Computed values

Within vdW-DF2, SiF$_2$ on O-precovered Ir(111) (quarter monolayer, fcc hollows, 2×2 periodicity) (coverage 0.98 per nm², intact) (remark: not checked against measurements; a bond of the surface opens) is found to have an E$_{slab}$+ads − E$_{slab}$ − E$_{ads}$,free of -2.61 eV.
Within rev-vdW-DF2//r²SCAN+rVV10, C2H4 adsorbed on Si(111), with one CH3 on each top Si atom (coverage 0.87 per nm², intact) (remark: not checked against measurements; at best metastable, as a reacted form is lower in r2SCAN+rVV10) is found to have an E$_{slab}$+ads − E$_{slab}$ − E$_{ads}$,free of -0.14 eV.